Formula & System & Theory & Remark & Result \\
\hline
amorphous InGaZnO$_{4}$ (a-InGaZnO$_{4}$) & O atom (bonded to 1 In, 2 Ga and 1 Zn; 3.68 Å from the defect) at interstitial H (charge -1; as a hydroxyl; nearest metals Zn at 2.4 Å, Zn at 2.5 Å, Ga at 2.5 Å, Ga at 2.5 Å and In at 2.8 Å) & r²SCAN & such values missed their lab check; a learned potential made the glass; metals trap two of the electrons, and in HSE06 such forms are almost never as stable as charge +1; the sign means little, as η is near 1 & nuclear quadrupole coupling constant C_Q of ¹⁷O -2.62 MHz; η (EFG) 0.97 \\
amorphous In-Ga-Zn oxide (In:Ga:Zn = 2:1:1) & O atom (bonded to 1 In, 1 Ga and 1 Zn; 3.92 Å from the defect) at an O vacancy (charge 0; the missing O was bonded to 3 In and 1 Ga; nearest metals In at 1.5 Å, In at 1.9 Å, Ga at 2.4 Å, In at 2.8 Å and Zn at 3.2 Å) & HSE06 on r2SCAN geometries & such values missed their lab check; a learned potential made the glass; includes a lasting rearrangement of the glass & nuclear quadrupole coupling constant C_Q of ¹⁷O 3.80 MHz \\